DFT results

Task: estimate the r²SCAN result for C on Si's site next to interstitial F in diamond cubic Si in Fd-3m (charge +1, C1 but nearly Cs symmetry, local vibrational mode: the highest of 4, mainly a stretch of Si-C).
Answer: ¹²C→¹³C isotope shift of the harmonic frequency for the defect's C atom -21.1 cm^-1 and change in harmonic wavenumber when one silicon-28 atom 1.73 Å from the defect's fluorine is replaced by silicon-30 -3.0 cm^-1

Task: estimate the r²SCAN result for a Si dopant on a Hf site adjacent to a Si dopant on a Hf site in monoclinic HfO2 (charge -2, C1 symmetry, local vibrational mode: the 2nd highest of 2, mainly a stretch of O-Si) (remark: its lab check passed, but had no case like this; may lie within the host's longitudinal optical band).
Answer: Δω_harm (²⁸Si → ³⁰Si, both defect Si atoms) -9.0 cm^-1 and change in harmonic vibrational frequency on ¹⁸O labelling of one ¹⁶O lying 1.66 Å from the Si of the defect -13.5 cm^-1